Computed values

| Crystal | Space group | System | Theory | Calculated bandgap [eV] |
|---|---|---|---|---|
| Ta4Ir5P5 | I-4 | at 4 GPa | DFT (PBEsol) | 0.86 |
| tetragonal potassium lead bromide (K2PbBr6) | I4/m | - | hybrid DFT (HSE06) | 1.80 |